Calculated properties

Q: What does HSE06 (relaxed in HSE06) give for substitutional N at the O site in low-density amorphous InGaZnO4 (ρ = 4.75 g/cm³) (site: O, original bonds: O–Ga 1.83 Å, O–Ga 1.85 Å, O–Zn 1.90 Å) (remark: a learned potential made the glass; not checked against measurements, and a related check on crystals missed; one site in one model)?
A: The (0/-1) charge transition level below the CBM is 0.37 eV and the (0/-1) charge transition level above the VBM is 2.27 eV.

Q: What does r2SCAN+rVV10 give for the reaction C2H5O* + H2 → EtOH + H* at a full inhibitor layer of ethanol (bound by EtOH + OH* → C2H5O* + H2O; 5.6 per nm²) on Cu2O(100) with 5.6 bridging OH/nm² (model of native copper oxide) (slab cell with a surface area of 1.43 nm²) (remark: this method missed its lab check on layers' densities and losses)?
A: The activation barrier from the adsorbed state is 1.10 eV, the transition-state energy referenced to the reactants at infinite separation is 1.06 eV and the overall reaction energy, separated reactants to separated products is 0.32 eV.

Q: What does LDA on r2SCAN+rVV10 geometries give for a substrate-free HfO2 film with a thickness of 8 cation layers, cut parallel to the (101) plane of the polar Pca21 crystal (polar axis c, in-plane lattice relaxed, with areas as cut, with 1 × (OH⁻ added on the positive face and H⁺ added on the negative face) per 36 Å² cell) (remark: not checked against measurements; sensitive to the arrangement of H)?
A: The vacuum level offset ΔE_vac (positive polar face minus negative polar face) is -0.03 eV.

Q: What does scalar-relativistic r2SCAN give for a pair of neutral Cd and Au atoms in vacuum (for the lowest-energy unrestricted determinant found)?
A: The ⟨S**2⟩ at r = 1.5 Å is 0.76, the ⟨S**2⟩ at r = 1.6 Å is 0.76, the ⟨S**2⟩ at r = 1.8 Å is 0.76, the ⟨S**2⟩ at r = 2 Å is 0.76, the ⟨S**2⟩ at r = 2.2 Å is 0.76 and the ⟨S**2⟩ at r = 2.4 Å is 0.76.

Task: estimate the DFT-LDA result for polar orthorhombic HfO2 with Zr substituting for 75% of the cations (stress-free, one Zr24Hf8O64 SQS, homogeneous ferroelectric reversal, oxygen shifting across the cation planes via the Pbcm phase) (remark: not checked against measurements).
Answer: ferroelectric switching energy barrier 139.2 meV per formula unit, ΔE between final and initial polarization states, E_final − E_initial, with dopants kept on their original sites 0.0 meV per formula unit and spontaneous polarisation along c, taken as half the switched charge 66.4 μC/cm2

Task: estimate the harmonic transition-state theory on r2SCAN+rVV10//rev-vdW-DF2 result for the reaction Ni(iPr-amd)2* → Ni(CH3CH(CH3)NC(CH2)NCH(CH3)CH3)(iPr-amd)* + H* on Ni/Si-terminated NiSi(111) (iPr-amd: N,N'-diisopropylacetamidinate) (remark: the same calculation in rev-vdW-DF2 missed its lab check on barriers).
Answer: log10 of the forward rate coefficient in s⁻¹ at 200 °C 0.7, log10 of the forward rate coefficient in s⁻¹ at 300 °C 2.7, log10 of the forward rate coefficient in s⁻¹ at 400 °C 4.1, log10(k_rev/s⁻¹) at 300 °C, per site at unit coverages -8.9 and log10 of the reactive sticking coefficient at 300 °C 0.0

Q: What does RPBE on r2SCAN+rVV10 geometries give for a lone lithium (Li) atom on free-standing monolayer h-BN with an isolated B vacancy, lattice stretched 2% in both in-plane directions (remark: the same calculation in r2SCAN+rVV10 missed its lab check)?
A: The binding energy at the most stable site, relative to the free atom (positive = bound) is 4.87 eV, the ΔETS for atom permeation, referenced to the gas-phase atom is -3.50 eV, the lowest-energy-site energy with respect to an adatom on the pristine monolayer is -4.93 eV and the ΔETS for passing through the sheet (ref. adatom on pristine sheet) is -3.56 eV.

Q: What does DD-PBE0 on HSE06 geometries give for Cl_{C}–V_{Si} in 4H-silicon carbide (4H polytype, charge +2, spin 3/2, on the hexagonal site of Si and the quasi-cubic site of C, about Cs symmetry, nucleus: C with 3 Si at 1.84 to 1.85 Å, with the most spin, mean of 3 alike) (remark: a state with opposed spins is lower; the ground state is unsure)?
A: The A_iso(¹³C) is 30.2 MHz, the dipolar ¹³C hyperfine coupling constant T (A∥ = a_iso + 2T) is 21.0 MHz and the site spin magnetisation (Voronoi-cell integration) is 0.736 electrons.

Task: estimate the DD-r2SCAN result for B on Si's site next to interstitial H in alpha-quartz SiO2 in P3221 (net spin 1 μB at charge -1 and 0 μB at charge -2) (remark: one charge is never the lowest (negative U); it has rearranged away from the named sites; the pair isn't bound at some charges; one vibration describes it poorly; such barriers missed their lab check, and real ones can be far lower).
Answer: classical barrier for electron capture at charge state -1 (configuration-coordinate diagram) 0.02 eV, electron capture barrier from Marcus theory (initial charge state -1) 0.01 eV and Marcus barrier height for hole trapping at the defect with charge -2 1.73 eV

Q: What does r2SCAN+rVV10//rev-vdW-DF2 give for the reaction Ru(CH3C(O)CHC(CH2)O)(acac)2* → Ru(acac)2* + CH3C(O)CHC(CH2)O* on Ru(10-15) (acac: acetylacetonate) (remark: the same calculation in rev-vdW-DF2 missed its lab check)?
A: The activation barrier relative to the adsorbed reactant is 0.71 eV.

Q: What does harmonic transition-state theory on RPBE//rev-vdW-DF2 give for the reaction MoO2Br2* + BH2* → MoO2Br* + BH2Br* on Mo(110)?
A: The common logarithm of the rate constant of the forward reaction in s⁻¹ per site, at 200 °C and unit coverages is 1.9, the common logarithm of the rate constant of the forward reaction in s⁻¹ per site, at 300 °C and unit coverages is 3.8, the common logarithm of the rate constant of the forward reaction in s⁻¹ per site, at 400 °C and unit coverages is 5.1 and the log10(k_rev/s⁻¹) at 300 °C, per site at unit coverages is 9.9.

Task: estimate the rev-vdW-DF2 result for a single N adatom on bare GaN(10-10) (remark: not checked against measurements; the adatom is metastable, as it's lower once it enters or rearranges the surface).
Answer: adatom adsorption energy, E_ads = E(slab+atom) − E(slab) − E(atom) -2.851 eV

Task: estimate the ωB97M-V//ωB97X-D3(BJ) result for gaseous GeCl2(NMe2)2 (name: dichlorobis(dimethylamino)germane).
Answer: ΔE_relax (cation, neutral geometry → cation geometry) -0.67 eV

Q: What does ωB97M-V//ωB97X-D3(BJ) give for loss of CO from gas-phase PtCl2(CO)⁺ to form PtCl2⁺ (remark: not checked against measurements)?
A: The dissociation energy D_0 is 2.17 eV.

Q: What does PBEsol on r2SCAN geometries give for magnesium interstitial in amorphous TiO2 (EF at midgap) (remark: not checked against measurements; a learned potential made the glass)?
A: The ground-state charge state is 2 e.

Q: What does r2SCAN+rVV10//rev-vdW-DF2 give for the reaction RhO(CH2CHCH2)* → Rh(CH2CHCH2)* + O* on Rh(111) (remark: this method puts whole depositions too far uphill; the slab's lower magnetic state isn't used)?
A: The reaction energy with each species adsorbed separately is -0.02 eV.